With ωB97X-D3(BJ), we obtain for the protonolysis reaction HfF₄(g) + N₂H₄(g) → Hf(NH₂NH)F₃(g) + HF(g) a reaction entropy at 298 K and 1 bar of -8.7 J/(mol K) and a zero-point contribution to the reaction enthalpy of -7.7 kJ/mol. Calculations on tetrakis(dimethylamido)hafnium adsorbed on a full inhibitor layer of pyridine (bound by pyridine → C5H4N* + ½ H2; 4.5 per nm²), less one molecule per cell, on TiN (100), bare (1.78 nm² periodic slab model) with transition-state theory on r2SCAN+rVV10 (remark: not checked against measurements; its electronic state is in doubt; with estimated vibrations) yield a log10 of the rate constant of molecular desorption in s⁻¹ (150 °C) of 12.0. Calculations on wurtzite ZnO with La on 8.33% of the cation sites and compensating vacancies on 4.17% of the cation sites (stress-free, one quasi-random Zn42La4O48 cell) with r2SCAN meta-GGA (remark: not checked against measurements) yield a lattice constant a of 3.255 Å and a lattice constant c of 5.308 Å. Calculations on the gas-phase dissociative electron attachment e⁻ + AsH2(tBu) → AsH(tBu) + H⁻ with ωB97M-V//ωB97X-D3(BJ) (remark: not checked against measurements) yield a thermochemical threshold energy at 0 K of 2.33 eV. Calculations on the etch step (*Ge)2(*GeH)SiF + HF(g) → (*Ge)(*GeH)SiF2 + *GeH (HF breaking the Si-Ge back bond) on (2×1)-reconstructed Si₀.₅Ge₀.₅(100) surface with each dimer atom terminated by one hydrogen atom (reacting Si: initial d(Si-F) = 1.61 Å, d(Si-Ge) = 2.38, 2.39, 2.45 Å, 2.39 Å bond broken, 1.22 nm² supercell) with r2SCAN+rVV10 (remark: one random arrangement of the alloy) yield a Si-F distance at the transition state (a bond that the reaction forms) of 1.94 Å, a Ge-H distance at the transition state (a bond that the reaction forms) of 1.94 Å, a F-H distance at the transition state (a bond that the reaction breaks) of 1.06 Å, a Si-Ge distance at the transition state (a bond that the reaction breaks) of 2.82 Å and a lower bound on the transition state's imaginary frequency of 393 cm-1. Calculations on an O atom (bonded to 2 Ga and 1 Zn; to 2 Ga and 2 Zn without the defect; 2.26 Å from the defect) at an O vacancy holding two H (charge +2; as one H on metal and a hydroxyl; the missing O was bonded to 1 Ga and 3 Zn; nearest metals Ga at 1.9 Å, Zn at 1.9 Å, Zn at 2.1 Å, Zn at 2.8 Å and Zn at 3.3 Å) in amorphous Ga-Zn oxide (Ga:Zn = 1:2) with r2SCAN meta-GGA (remark: not checked against measurements; a learned potential made the glass; without the cell's charged background, about 0.2 eV higher per unit of positive charge; with the core hole its sign may differ) yield an initial-state O 1s binding-energy shift (relative to its element's mean in the defect-free film) of 0.01 eV and an initial-state O 1s binding-energy shift (relative to the same atom without the defect) of 0.16 eV. With HSE06 hybrid DFT, we obtain for Ge-doped polar orthorhombic (Pca2_1) Hf₀.₅Zr₀.₅O₂ with Ge on 3.12% of the cation sites and uncompensated vacancies on 1.56% of the O sites (0 GPa, Zr₁₆Hf₁₅GeO₆₃ quasirandom supercell, single configuration) (remark: not checked against measurements) a lattice constant a of 5.265 Å, a lattice constant b of 5.041 Å and a lattice constant c of 5.086 Å. Calculations on polar orthorhombic (Pca21) HfO₂ with Mg on 9.38% of the cation sites and compensating vacancies on 4.69% of the O sites (fully relaxed (zero stress), one Hf₂₉Mg₃O₆₁ SQS realization, single ferroelectric domain, Voigt axes 1 ∥ long lattice vector and 3 ∥ P counted from fluorite) with HSE06 hybrid DFT (remark: not checked against measurements; functionals disagree widely) yield a piezoelectric constant e33 of -0.71 C/m². Calculations on the reaction H2O* → OH* + H* on Co(0001) with r2SCAN+rVV10//rev-vdW-DF2 (remark: not checked against measurements) yield a reaction energy (each species adsorbed separately) of -0.96 eV. Calculations on the reaction Hf(NEtMe)4 → C12H31HfN4* + H* (by C-H scission; Hf(NEtMe)4 = tetrakis(ethylmethylamido)hafnium) at a full inhibitor layer of ethanol (bound by EtOH → C2H5O* + ½ H2; 5.7 per nm²), less one molecule per cell, on clean ruthenium (0001) surface (1.57 nm² periodic slab model) with r2SCAN+rVV10 yield a reacting C-H distance at the transition state of 1.59 Å, a reacting H-Ru distance at the transition state of 1.68 Å and a reacting C-Ru distance at the transition state of 2.27 Å. With PBE0-D3(BJ), we obtain for gaseous TaH2 an energy of the broken-symmetry doublet relative to the quartet of 28.7 kJ/mol. Calculations on the etch step *WOCl3 + *Cl → WOCl4(g) (the W is an adatom, and takes Cl from the terrace) on W(110) + 3.5 Cl nm⁻² (terrace) (in-plane supercell area: 1.13 nm2) with r2SCAN+rVV10 (remark: the saddle covers only part of the step; the saddle may be that of another motion) yield a zero-point correction to the activation barrier (from the start of the path) of 0.00 eV. Calculations on the gas-phase dissociation SiCl2(NH2)2⁻ → SiCl(NH2)2⁻ + Cl with ωB97M-V//ωB97X-D3(BJ) (remark: not checked against measurements; the ion is at best metastable) yield a dissociation energy at 0 K of 3.15 eV. Calculations on wurtzite ZnO alloyed with Ca at 8.33% of the cation sites (zero external stress, random alloy modelled by one Zn₄₄Ca₄O₄₈ SQS, no domain walls) with DFT-LDA (remark: the same calculation in r2SCAN+rVV10 missed its lab check) yield a piezoelectric constant d33 of 16.9 pm/V, a piezoelectric constant d31 of -7.9 pm/V, a piezoelectric constant d15 of -13.7 pm/V and a piezoelectric constant d33,f of a clamped film (along c) of 7.35 pm/V. Calculations on the gas-phase dissociative electron attachment e⁻ + SeMe(SMe) → Se(SMe) + CH3⁻ with CCSD(T)//ωB97X-D3(BJ) (remark: not checked against measurements) yield a thermochemical threshold energy at 0 K of 2.24 eV. Calculations on a Ga atom (bonded to 5 O; 3.72 Å from the defect) at an O vacancy holding one H (charge -1; as H on metal; the missing O was bonded to 3 Ga; nearest metals Ga at 2.1 Å, Ga at 2.2 Å, Ga at 2.3 Å, Ga at 3.1 Å and Ga at 3.7 Å) in amorphous indium-gallium oxide (1:5 In:Ga) with HSE06 on r2SCAN geometries (remark: such values missed their lab check; a learned potential made the glass; metals trap two of the electrons, and in HSE06 such forms are almost never as stable as charge +1; includes a lasting rearrangement of the glass) yield a quadrupole coupling C_Q of ⁷¹Ga of -19.1 MHz. With harmonic free energies on rev-vdW-DF2, we obtain for an adlayer of NH3 on Ir(211) (1.09 nm² cell) (remark: rough, and ignores reactions) an equilibrium coverage (200 °C, under 10 Pa of NH3) of 0.9 per nm², an equilibrium coverage (300 °C, under 10 Pa of NH3) of 0.9 per nm² and an equilibrium coverage (400 °C, under 10 Pa of NH3) of 0.0 per nm². With HSE06 on r2SCAN geometries, we obtain for an H atom (neighbours Zn at 1.78 Å (which has 4 O), In at 2.18 Å (4 O); nearest O at 2.37 and 2.42 Å) with the most spin in its sphere at an O vacancy holding two H (charge +1; as two H on metals; the missing O was bonded to 3 In and 1 Zn; nearest metals In at 2.0 Å, Zn at 2.1 Å, In at 2.3 Å, In at 2.5 Å and Zn at 3.6 Å) in amorphous In-Ga-Zn oxide (In:Ga:Zn = 2:1:2) (remark: a learned potential made the glass; the structure isn't a minimum in HSE06; this form is never the stable one in HSE06) an isotropic ¹H hyperfine coupling of 880 MHz, a principal ¹H hyperfine value (smallest in size) of 877 MHz, a principal ¹H hyperfine value (middle in size) of 881 MHz and a principal ¹H hyperfine value (largest in size) of 883 MHz. Calculations on the reaction O-H* + Si(OH)(OtBu)3 → O-Si(OtBu)3* + H2O (Si(OH)(OtBu)3 = tris(tert-butoxy)(hydroxy)silane) on amorphous SiO₂ surface bearing 4.1 OH groups per nm² (1.45 nm² periodic slab model) with r2SCAN+rVV10 (remark: this method missed its lab check on barriers; one patch of a glass that a learned potential made; the slab has a lower form) yield an activation barrier (from the adsorbed state) of 1.59 eV and a transition-state energy (relative to the separated reactants) of 0.05 eV. With transition-state theory with Eckart tunneling on r2SCAN-D4//ωB97X-D3(BJ), we obtain for the vapor-phase conversion of MoCl₅ and Zn(C₂H₅)₂ into Mo(C₂H₅)Cl₄ and Zn(C₂H₅)Cl by exchange of ligands (remark: not checked against measurements; overstated, as the saddle lies below the reactants) a log10 of the rate constant in cm³ molecule⁻¹ s⁻¹ (100 °C, high-pressure limit) of -13.0, a log10 of the rate constant in cm³ molecule⁻¹ s⁻¹ (200 °C, high-pressure limit) of -13.7, a log10 of the rate constant in cm³ molecule⁻¹ s⁻¹ (300 °C, high-pressure limit) of -14.1 and a log10 of the rate constant in cm³ molecule⁻¹ s⁻¹ (400 °C, high-pressure limit) of -14.4. With ωB97X-D3(BJ), we obtain for gaseous AlH2(PH3)⁻ (singlet, anion of: dihydrido(phosphine)aluminium) a zero-point energy of 1.007 eV, a lowest harmonic wavenumber of 98 cm-1 and a highest harmonic wavenumber of 2460 cm-1. With B3LYP-D4/C-PCM, we obtain for the first transition state in the aqueous cleavage of the Si-Si bond of SiHF-Si on an edge of a ten-atom cage cut from silicon and capped with H, as on a (100) face (a cluster model of silicon) by water (3 further explicit waters, in pure water, associative path; at this point: Si-O forms and 2 H transfers) a Si-Si distance (bond to the leaving group) of 2.356 Å, a magnitude of the imaginary frequency of 508 cm-1, a Si-O distance (forming bond) of 1.826 Å and an angle between the forming bond and the bond to the leaving group of 99 degrees. With scalar-relativistic r2SCAN, we obtain for the He–Cd pair (neutral atoms, isolated) (lowest-energy electronic state found) a highest occupied orbital energy (0.07 Å apart) of -4.28 eV, a highest occupied orbital energy (0.1 Å apart) of -4.22 eV, a highest occupied orbital energy (0.125 Å apart) of -4.19 eV, a highest occupied orbital energy (0.15 Å apart) of -4.18 eV, a highest occupied orbital energy (0.2 Å apart) of -4.16 eV and a highest occupied orbital energy (0.25 Å apart) of -4.05 eV. With DD-RSH-CAM, we obtain for a molybdenum atom occupying a zirconium lattice site in polar orthorhombic ZrO₂ (remark: a charge may not be stable) a zero phonon line (electron capture at charge +1) of 3.49 eV, a relaxation energy (electron capture at charge +1) of 1.06 eV, a mean phonon energy (electron capture at charge +1) of 79 meV, a lower bound on the Huang Rhys factor (electron capture at charge +1) of 13.4, a classical barrier to nonradiative capture (electron capture at charge +1) of 1.39 eV and an emission peak if radiative (electron capture at charge +1) of 2.43 eV.